DFT results

GdCuMnGe2 (I-4m2, #119) was studied in DFT (PBEsol), where its electronic density of states near the Fermi level (within about 0.2 eV) equals 0.527 states/eV per atom, its spin polarisation of the electronic states near the Fermi level equals -28.32 % and its max. atomic spin moment m_s equals 7.059 μB.
HfZrCN (Pmn21, #31) was studied in PET-MAD-S 1.6 (machine-learned potential), where its average volume per atom equals 12.9 Å³ per atom.
Within HSE06+BSE, AlNbO4 (aluminium niobate) (Cmmm, #65) (+3% strain along the [100] axis, no transverse cell relaxation) is found to have an exciton binding energy (lowest direct state) of 0.549 eV.
Within TM, Ta2WMoC4 (Pmm2, #25) is found to have a ΔE_f of -0.25 eV/atom.
Ga5N2PSbAs (Cm, #8) was studied in HLE17, where its electronic density of states near the Fermi level (within about 0.2 eV) equals 0.122 states/eV per atom.
Within r2SCAN+rVV10, MgZr3N (Pmmm, #47) (under uniaxial strain of -3.6% in the [100] direction) is found to have an electronic density of states near the Fermi level (within about 0.2 eV) of 0.617 states/eV per atom.
Within PET-OMAD-S (machine-learned potential), Y3LuB4 (Cm, #8) is found to have an average volume per atom of 17.2 Å³ per atom.
Within r2SCAN+SOC, ZrV2Ga4 (I4/mmm, #139) is found to have an electronic density of states near the Fermi level (within about 0.2 eV) of 0.332 states/eV per atom.
Within PET-OMat-S (machine-learned potential), In4Co4BiSb3 (P-43m, #215) (under uniaxial strain of -1% in the [110] direction) is found to have a lowest Γ-point phonon frequency excluding acoustic modes (imaginary reported as negative) of 60.63 1/cm.
Within hybrid DFT (HSE06), Ba2CuAgCd2S5 (Cm, #8) is found to have an average volume per atom of 24.1 Å³ per atom.
Within DFT (PBEsol), LaRh2In2B (P4/mmm, #123) is found to have an electronic density of states near the Fermi level (within about 0.2 eV) of 0.921 states/eV per atom, an elastic tensor component C11 of 235.3 GPa, an elastic tensor component C12 of 75.50 GPa, an elastic tensor component C13 of 87.21 GPa, an elastic tensor component C33 of 163.5 GPa and an elastic tensor component C44 of 68.07 GPa.
Within MACE-MPA-0 (machine-learned potential), ScZr3N (Pm-3m, #221) is found to have a ΔE_f of -0.74 eV/atom.
L12 TiRh3 (under uniaxial strain of +1.5% in the [111] direction) was studied in DFT (r2SCAN) (remark: without LO-TO splitting), where its maximum zone-center phonon frequency (no LO-TO splitting) equals 226 1/cm.
Within PET-OMat-S (machine-learned potential), GeSn10C (P3m1) is found to have a polycrystalline shear modulus in the Voigt-Reuss-Hill approximation of 18.11 GPa, an E_VRH of 47.13 GPa, an elastic tensor component C11 of 61.81 GPa, an elastic tensor component C12 of 29.60 GPa, an elastic tensor component C13 of 23.13 GPa and an elastic tensor component C33 of 81.20 GPa.
AgAsSe (P-3m1, #164) (in the CuAsSe lattice) was studied in hybrid DFT (HSE06), where its calculated VBM–CBM gap equals 0.00 eV.
Within SOGGA, Sr3BAsO3 (P63/mmc, #194) (remark: doubtful: it includes the strain energy of another functional's geometry) is found to have a ΔE_f of -2.35 eV/atom.
LiTlCd2F4Cl2 (I4mm, #107) (under 1 GPa pressure) was studied in mTASK, where its calculated VBM–CBM gap equals 4.59 eV.
Fe2CoPt2Ni (P4mm) was studied in MACE-MPA-0 (machine-learned potential), where its lowest Γ-point phonon frequency excluding acoustic modes (imaginary reported as negative) equals 68.02 1/cm.
RaCd2Sb2 (P-3m1, #164) (under 6 GPa pressure) was studied in DFT-LDA, where its electronic density of states near the Fermi level (within about 0.2 eV) equals 0.028 states/eV per atom.
Within DFT (PBEsol), BaSrMg (Imma, #74) is found to have a bulk modulus of 14 GPa.
CuSiP2 (P-4m2, #115) was studied in PET-OMat-S (machine-learned potential), where its average volume per atom equals 17.9 Å³ per atom.
Pd2AgGa (P4/mmm) was studied in DFT (PBEsol), where its ΔE_f equals -0.46 eV/atom.
Rb3K3TeS2Se3 (R3, #146) was studied in DFT (r2SCAN), where its lowest Γ-point phonon frequency excluding acoustic modes (imaginary reported as negative) equals 43.77 1/cm.
Within DFT (PBEsol), VCuAs (P4/nmm) is found to have an elastic tensor component C33 of 306.8 GPa, an elastic tensor component C44 of 34.87 GPa, a maximum zone-centre vibrational frequency of the computational cell of 335.1 1/cm, a VRH Poisson's ratio of 0.349, a polycrystalline longitudinal sound velocity of 5.261 km s⁻¹ and a polycrystalline transverse sound velocity of 2.535 km s⁻¹.